Calculated properties

We ran r²SCAN on HfC<sub>2</sub> (space group Cmmm) and found that its average volume per atom is 10.3 Å³/atom.
When Cr<sub>4</sub>Fe<sub>8</sub>AlGa<sub>3</sub> (space group P-43m) is calculated with MACE-MPA-0 (machine-learned potential), the average volume per atom is 12.5 Å³/atom.
When Ca<sub>2</sub>Li<sub>8</sub>AsP<sub>3</sub> (space group Pm) is calculated with r²SCAN, the average volume per atom is 16.8 Å³/atom.
We ran PBEsol on SnGePt<sub>2</sub>O<sub>8</sub> (space group Immm) and found that its average volume per atom is 10.8 Å³/atom.
We ran PBEsol on Tl3InSc4O8 (space group Pm) and found that its average volume per atom is 17.3 Å³/atom.
When La<sub>2</sub>IrRhAu (space group Pm) is calculated with MACE-MPA-0 (machine-learned potential), the average volume per atom is 23.7 Å³/atom.
We ran PET-OMat-S (machine-learned potential) on Mn<sub>2</sub>Cr<sub>3</sub>WB<sub>8</sub> (space group C2) and found that its average volume per atom is 8.4 Å³/atom.
When Li<sub>3</sub>TeF (space group Pm-3m) is calculated with PET-MAD-S 1.6 (machine-learned potential), the average volume per atom is 14.8 Å³/atom.
We ran PET-OMat-S (machine-learned potential) on Pd<sub>6</sub>Al<sub>5</sub> (space group Immm) and found that its average volume per atom is 15.2 Å³/atom.
When Sc<sub>2</sub>ZrCoCu<sub>2</sub>Al<sub>3</sub> (space group Amm2) is calculated with r²SCAN, the average volume per atom is 16.3 Å³/atom.
We ran r²SCAN on W<sub>2</sub>RuNi (space group I4/mmm) and found that its average volume per atom is 13.9 Å³/atom.
When Ga<sub>4</sub>N<sub>2</sub>PSb (space group Amm2) is calculated with PBEsol, the average volume per atom is 17.1 Å³/atom.
We ran PET-OMat-S (machine-learned potential) on ordered W<sub>0.75</sub>Mo<sub>0.25</sub> (space group I4/mmm) and found that its average volume per atom is 16.1 Å³/atom.
When CaCoO2 (space group Cmmm) is calculated with PBEsol (remark: doubtful), the average volume per atom is 11.8 Å³/atom.
When TaNbI<sub>6</sub>Br<sub>2</sub> (space group C2) is calculated with rVV10, the average volume per atom is 34.6 Å³/atom.
We ran r²SCAN on TiNbAl (space group P63/mmc) and found that its average volume per atom is 16.7 Å³/atom.